Cu4 W1 (space group Pm, #6), neutral Oᵢ center, 30-atom cell, Cu-rich / r2SCAN+D3(BJ)-ATM (remark: doubtful: it includes the strain energy of another functional's geometry) / ΔE_f: -2.40 eV